* ordered PdSe$_{0.5}$S$_{1.5}$ in P2$_{1}$, bismuth atom occupying a selenium lattice site, 1 in 4: r²SCAN+rVV10 substitution energy 0.5 eV